{"formula": "theta-Al₂O₃", "case": "H interstitial next to a H interstitial, charge -1, spin 1/2, about C1 symmetry, nucleus: H with 1 O at 1.50 Å, part of the defect and with the most spin", "xc": "HSE06", "remark": "this charge is never the stable one", "isotropic hyperfine constant a of the ¹H nucleus [MHz]": 847, "axial component b of the ¹H hyperfine tensor (with A∥ = a + 2b) [MHz]": 9.51, "N↑ − N↓ in the atom's Voronoi cell [electrons]": 0.515, "site-projected net spin of s character (PAW sphere) [electrons]": 0.221, "atomic p spin population ρp (PAW sphere) [electrons]": 0.008}